Zn2Ni3Tm6 [I4/mmm] by r2SCAN meta-GGA -> elastic shear modulus 42 GPa, modulus of elasticity in tension 107 GPa